First-principles data

1. gaseous NbO(OMe)3⁺, doublet, cation of: trimethoxooxoniobium: ωB97X-D3(BJ) zero-point vibrational energy (ZPVE) 3.495 eV
2. IGZO (P2/m, No. 10), complex formed by F in an interstitial position and F in an interstitial position, row-ordered Ga/Zn, charge state -2, at the O site coordinated by 2 Ga (1.90 Å) and 2 Zn (1.99–2.34 Å): r2SCAN meta-GGA (remark: such values missed their lab check) O 1s binding energy shift from the defect-free crystal in the initial-state approximation, for one atom 3.5 Å from the defect centre (lower value of 2 site types at this distance) -1.01 eV, initial-state O 1s core-level binding energy shift relative to the pristine crystal for an atom 3.5 Å from the defect center (higher value of 2 inequivalent site types at that distance) -0.90 eV, O 1s XPS binding energy shift from the pristine host (initial-state approximation, one atom 3.6 Å away from the defect center) -0.84 eV
3. EtSH adsorbed on bare rutile TiO2(110), non-dissociative adsorption, θ = 0.87 nm⁻²: ωB97M-V//r2SCAN+rVV10 (remark: not checked against measurements; depends on the slab's thickness) binding energy to the surface (negative if bound) -1.21 eV
4. the gas-phase dissociative ionization e⁻ + Ni(C2H4)(CO) → Ni(CO)⁺ + C2H4 + 2 e⁻: r2SCAN-D4//ωB97X-D3(BJ) (remark: not checked against measurements) 0 K thermochemical limit for the reaction 10.05 eV
5. bare α-Al2O3(0001), ordered monolayer of the carboxylic acid C13H23F3O2 (R-COOH → RCOO* + H*, R = 12,12,12-trifluorododecyl, H* on a surface anion), 2.56 molecules per nm², 1 per cell: rev-vdW-DF2 no. of gauche bonds in tails 0 per cell, average number of molecule–surface bonds 2 per molecule, mean O_ads–Al_surf bond length 1.89 angstrom
6. gas-phase reaction [GaH2(OH)]2 → 2 GaH2(OH): CCSD(T)//PBE0-D3(BJ) (remark: not checked against measurements) Δ$_{diss}$H(298 K) 181.7 kJ mol⁻¹
7. clean (111) facet of Cu, reaction Hf(NMe2)4 → C8H23HfN4* + H* (by C-H scission; Hf(NMe2)4 = tetrakis(dimethylamido)hafnium) at a full inhibitor layer of 2,2,6,6-tetramethyl-3,5-heptanedione (enol) (bound by Hthd → C11H19O2* + ½ H2; 1.3 per nm²), in-plane cell area 1.48 nm²: rev-vdW-DF2//r2SCAN+rVV10 (remark: not checked against measurements; the inhibitors move aside, over an unknown barrier) transition-state energy relative to the separated reactants 0.26 eV, ΔE‡ (from the adsorbed state) 1.08 eV, ΔE, separated reactants → adsorbed products 0.01 eV
8. methylated amorphous SiO2 (a model of SiOCH), with 2.8 Si-CH3 and 1.4 OH per nm², carrying the product of O-H* + Mo(NtBu)2(NMe2)2 → O-Mo(NtBu)2(NMe2)* + HNMe2, H2 adsorbed, in-plane cell area 1.45 nm²: transition-state theory on r2SCAN+rVV10 (remark: not checked against measurements; one patch of a glass that a learned potential made; the reference surface relaxed to a lower form; the slab may have a lower form) log10 of the molecular desorption rate constant in s⁻¹ at 450 °C 13.1
9. chlorine-terminated Si(001)-2×1 surface, reaction SiH4(g) + Cl* → SiH3* + HCl(g) (exchange with a surface group; the two bonds swap partners) at a surface Ge atom next to Ge, in-plane supercell area 2.36 nm²: r2SCAN+rVV10 (remark: other bonds change too) ΔZPE‡ (transition state minus adsorbed state) -0.05 eV, ZPE contribution to the saddle-point energy relative to the separated reactants -0.02 eV, difference in zero-point energy between the separated products and the separated reactants (products minus reactants) -0.01 eV
10. gaseous YHCl2, name: dichlorohydridoyttrium: r2SCAN-D4//ωB97X-D3(BJ) (remark: not checked against measurements) vertical IP 9.78 eV, adiabatic ionisation energy 9.24 eV, electron affinity (vertical) 1.27 eV, adiabatic electron affinity 1.37 eV, vertical detachment energy of the anion 1.49 eV
11. the Σ7 (321)[-111] symmetric tilt grain boundary in fluorite NiSi2: r2SCAN + Landauer transport (remark: this method missed its lab check on pure metals' clean boundaries) areal resistance 3.97 fΩ m², R̄ 68.7 %, Landauer–Büttiker conductance per unit area 0.1730 ×10¹⁵ S/m²
12. reaction Ir(EtCp)(chd)* → Ir(cyclo[C(CHCH3)CHCHCHCH])(chd)* + H* on Ir(111), chd: 1,3-cyclohexadiene: harmonic transition-state theory on RPBE//rev-vdW-DF2 log10 of the reverse rate coefficient in s⁻¹ per surface site at 300 °C, for unit coverages of the reacting species -4.1, log10 γ at 300 °C, γ = reaction probability per gas-surface collision -15.8